[r2SCAN+rVV10] wurtzite GaN with 8.33% B on the cation sublattice, (0001) film at -1% biaxial strain, one quasi-random Ga44B4N48 cell, lowest unconstrained path found for polarization reversal in 48 formula units (remark: not checked against measurements): energy barrier for polarization reversal = 121.4 meV per formula unit